Simulation summary

Calculations on Ga8PAs7 in Cm (+5.4% shear deformation between [001] and [010]) with PBE yield a strain-induced change in total energy of 9.525 meV/atom and a τ of 2.407 GPa.
Calculations on Hf3SiO8 in Immm (under uniaxial strain of -0.8% in the [010] direction) with PBE yield a strain-induced change in total energy of 1.066 meV/atom and a uniaxial stress (+ tensile, − compressive) of -3.419 GPa.
Calculations on B27-TiB (-0.8% biaxial strain parallel to (001)) with PET-OMAD-S (machine-learned potential) yield a strain-induced change in total energy of 1.935 meV/atom and an average of the two in-plane principal stresses (tension taken as positive) of -3.738 GPa.
Calculations on HfZrSn2Se8 in C2 (-2% biaxial strain parallel to (010)) with PET-MAD-S 1.6+D3(BJ) (machine-learned potential) yield a strain-induced change in total energy of 0.870 meV/atom and an average of the two in-plane principal stresses (tension taken as positive) of -0.228 GPa.
Calculations on InNbC2 in P63mc ((11-20) biaxial strain, ε∥ = +2.4%, ε⊥ = 0) with PET-OMat-S (machine-learned potential) yield a strain-induced change in total energy of 15.87 meV/atom and an average of the two in-plane principal stresses (tension taken as positive) of 6.411 GPa.
With PBE+D3(BJ), we obtain for Ca4Bi2O in I4/mmm (under uniaxial strain of +3% in the [001] direction) a strain-induced change in total energy of 5.366 meV/atom and a uniaxial stress (+ tensile, − compressive) of 2.108 GPa.
Calculations on NiCo2SiGe in P-6m2 (+1.5% biaxial strain parallel to (0001)) with SevenNet-l3i5 (machine-learned potential) yield a strain-induced change in total energy of 4.981 meV/atom and an average of the two in-plane principal stresses (tension taken as positive) of 4.247 GPa.
With GFN1-xTB (tight binding), we obtain for In2Ga3N5 in R3m (-1.2% biaxial strain parallel to (0001)) a strain-induced change in total energy of 2.208 meV/atom and an average of the two in-plane principal stresses (tension taken as positive) of -2.085 GPa.
Calculations on a sheet of HfPtS2Te2 (+3% uniaxial strain in its plane, at right angles to a shortest lattice vector) with PBEsol yield a strain-induced change in total energy of 3.524 meV/atom and a uniaxial stress (tension positive) of 1.087 N/m.
Calculations on Ba2ZrPbO6 in Fm-3m (+2% biaxial strain in the (111) plane) with TPSS yield a strain-induced change in total energy of 9.094 meV/atom and an average of the two in-plane principal stresses (tension taken as positive) of 4.832 GPa.
Calculations on δ′-Ti2N in I41/amd (+2% biaxial strain parallel to (100)) with PET-MAD-S 1.6 (machine-learned potential) yield a strain-induced change in total energy of 10.99 meV/atom and an average of the two in-plane principal stresses (tension taken as positive) of 6.809 GPa.
With PBEsol, we obtain for InScN2 in P-4m2 (+1% biaxial strain in the (001) plane) a strain-induced change in total energy of 1.048 meV/atom and an average of the two in-plane principal stresses (tension taken as positive) of 1.203 GPa.